crystal & theory & remark & adsorption energy from the free atom, once it has entered or rearranged the surface [eV] \\
\hline
one adsorbed Mo atom on a (110)-oriented Cu substrate compressed by 1.5% along both in-plane directions & r2SCAN+rVV10 & this method missed its lab check on metal adatoms; functionals disagree on its spin; one such structure, met by chance & -3.336 \\